Tl<sub>3</sub>AsS<sub>3</sub> [R3m, No. 160], +1.6% biaxial strain in the (0001) plane, other dimensions held
functional: GGA-PBEsol
average nearest-neighbor distance ⟨d<sub>NN</sub>⟩: 2.591 Å
min. As–1NN distance: 2.272 Å
maximum distance from As to its first-shell neighbors: 2.272 Å

CoPd2IrGe8 [C2]
functional: PET-OMat-S (machine-learned potential)
softest optical mode frequency at q = 0 (negative if unstable): 63.99 cm^-1

Sn<sub>2</sub>CoCu<sub>4</sub>Ag [Pmm2, No. 25], +2% biaxial strain in the (010) plane
functional: GGA-PBEsol
mean in-plane stress (negative in compression): 3.898 GPa

AlTlCu<sub>2</sub>Se<sub>4</sub> [Aem2, No. 39]
functional: GGA-PBEsol
calculated band gap: 0.00 eV

NbTaLa<sub>2</sub>O<sub>8</sub> [C2, No. 5]
functional: GGA-PBEsol
Debye temperature from elastic constants: 411.2 K

Ni<sub>6</sub>Fe<sub>5</sub>Ge [C2/m, No. 12]
functional: HSE06 hybrid DFT
calculated band gap: 0.00 eV

GaAl5P5As [P3m1], -1.2% biaxial strain in the (0001) plane
functional: r2SCAN meta-GGA
harmonic mean of the directional hole effective masses: 0.394 mₑ
total energy per atom referenced to zero strain: 3.851 meV atom⁻¹
mean in-plane stress (negative in compression): -2.485 GPa

HfLa<sub>2</sub>CaO<sub>6</sub> [R-3, No. 148]
functional: HSE06 hybrid DFT
average volume per atom: 14.7 Å3/atom